When an O atom (in C9H24NO3Si, which has no bond to the surface; bonded to C and Si; one of 3 alike) of reacted (3-aminopropyl)triethoxysilane (turned into C9H24NO3Si (with H from the slab, with no bond to the surface)) on 1 ML H(fcc)/Ru(0001) (θ = 0.63 nm⁻²) is calculated with PBEsol ΔSCF on r2SCAN+rVV10 geometries (remark: not checked against measurements; other products may be lower; the hole is probably overscreened in this small cell), the core-level O 1s binding-energy shift (relative to O bonded to C and Si in gaseous APTES, after adding the adsorbate-free surface's work function) is 1.02 eV. We ran HSE on a near-interface O vacancy in Al2O3/4H-SiC(0001) (3.1 Å inside the a-Al2O3 layer, measured from interface 2 with the C-face (000-1) of 4H-SiC, site bonded to 3 Al atoms) (remark: one site in one model; shallow levels aren't counted; a nearby site is lower; a lower state of another sort isn't counted; a lower structure may be missing) and found that its stable charge with the Fermi level at the VBM of 4H-SiC is 2 e and its stable charge with the Fermi level at the CBM of 4H-SiC is 0.00 e. When incoming O atom adsorbed on Rh(211) with 16.9 O per nm² already on the surface (slab cell with a surface area of 1.07 nm²) is calculated with rev-vdW-DF2 (remark: this method missed its lab check on clean surfaces; the surface itself rearranges; an adsorbed state may be short-lived; the layer has a lower arrangement that the search missed; may include a further rebuilding of the surface; the layer is metastable), the formation energy (against H2O(g) and H2(g)) is 1.44 eV and the change in adsorption energy from the clean surface (positive if weaker) is 1.34 eV. We ran HSE06 on r2SCAN geometries on a Ga atom (bonded to 5 O; 3.97 Å from the defect) at an O vacancy holding one H (charge +1; as H on metal; the missing O was bonded to 2 In and 1 Ga; nearest metals In at 2.0 Å, Ga at 2.0 Å, In at 2.1 Å, Ga at 3.0 Å and In at 3.5 Å) in low-density amorphous InGaZnO4 (5.24 g/cm³) (remark: such values missed their lab check; a learned potential made the glass) and found that its quadrupole coupling C_Q of ⁷¹Ga is -9.1 MHz.